First-principles data

HSE06 predicts that Sc3GeN2 [P63/mmc, No. 194] has a theoretical density of 4.69 g/cm^3 and an energy relative to competing phases of 48 meV atom⁻¹.
r2SCAN+rVV10 gives AlMg2AgS4 [I-42m, No. 121] a theoretical density of 2.98 g/cm^3, an energy relative to competing phases of 22 meV atom⁻¹ and a crystal binding energy relative to isolated atoms of 4.13 eV/atom.
r2SCAN gives Ga3Cu5Sc2 [R-3m, No. 166] a theoretical density of 6.96 g/cm^3, an energy relative to competing phases of 36 meV atom⁻¹, a crystal binding energy relative to isolated atoms of 3.95 eV/atom and a Fermi-level density of states of 0.44 per eV per atom.
r2SCAN predicts that InSbO4 [P2/c] (no spin) has a theoretical density of 6.89 g/cm^3 and a crystal binding energy relative to isolated atoms of 4.43 eV/atom. As measured, InSbO4 (monoclinic) has a density of 6.89 g/cm³.
r2SCAN gives TaSr3NaO6 [R-3c, No. 167] a theoretical density of 5.83 g/cm^3, an energy relative to competing phases of -42 meV atom⁻¹ and a crystal binding energy relative to isolated atoms of 5.91 eV/atom.
r2SCAN+rVV10 predicts that ScInTe3 [R3m] has a theoretical density of 5.46 g/cm^3, an energy relative to competing phases of 12 meV atom⁻¹ and a crystal binding energy relative to isolated atoms of 3.79 eV/atom.
r2SCAN gives Ga3PSe3 [Pmn21, No. 31] a theoretical density of 4.76 g/cm^3, an energy relative to competing phases of 6 meV atom⁻¹ and a crystal binding energy relative to isolated atoms of 3.43 eV/atom.
PBEsol predicts that TlPd2Se3 [P-3m1] has a theoretical density of 8.29 g/cm^3, an energy relative to competing phases of -39 meV atom⁻¹ and a Fermi-level density of states of 0.11 per eV per atom.
r2SCAN+rVV10 predicts that In2Ca2S5 [P-3m1, No. 164] has a theoretical density of 3.48 g/cm^3, an energy relative to competing phases of 40 meV atom⁻¹ and a crystal binding energy relative to isolated atoms of 4.28 eV/atom.
r2SCAN predicts that NbTiO4 [Cmmm, No. 65] has a theoretical density of 5.08 g/cm^3, an energy relative to competing phases of 20 meV atom⁻¹, a crystal binding energy relative to isolated atoms of 6.79 eV/atom and a Fermi-level density of states of 0.36 per eV per atom.
r2SCAN gives BaLa2Te5O14 [C2/c, No. 15] a theoretical density of 5.77 g/cm^3, an energy relative to competing phases of -7 meV atom⁻¹ and a crystal binding energy relative to isolated atoms of 4.79 eV/atom.
r2SCAN predicts that Rh2HfMg [P4/mmm, No. 123] has a theoretical density of 10.57 g/cm^3, a crystal binding energy relative to isolated atoms of 5.63 eV/atom and a Fermi-level density of states of 0.258 per eV per atom.
r2SCAN+rVV10 predicts that Er3TlTe2 [Immm, No. 71] has a theoretical density of 9.44 g/cm^3, an energy relative to competing phases of -7 meV atom⁻¹ and a Fermi-level density of states of 0.22 per eV per atom.
r2SCAN gives HfYN2 [R-3m, No. 166] a theoretical density of 9.49 g/cm^3, an energy relative to competing phases of 42 meV atom⁻¹, a crystal binding energy relative to isolated atoms of 6.95 eV/atom and a Fermi-level density of states of 0.19 per eV per atom.
r2SCAN+U gives Bi16Ni7TiO48 [C2/m] a theoretical density of 8.28 g/cm^3, an energy relative to competing phases of 22 meV atom⁻¹ and a Fermi-level density of states of 0.06 per eV per atom.
r2SCAN+rVV10 predicts that NaSbBr4 [P2/c] has a theoretical density of 4.08 g/cm^3, an energy relative to competing phases of 31 meV atom⁻¹ and a crystal binding energy relative to isolated atoms of 2.64 eV/atom.